Computed values

[HSE06@PBE] K4GeCS6 (space group P-62m): theoretical band-gap energy = 2.64 eV